{"formula": "Sr2LaPd4Sn3 intermetallic", "sg": "P-4m2", "xc": "DFT-r2SCAN", "states at the Fermi level [per eV per atom]": 0.49}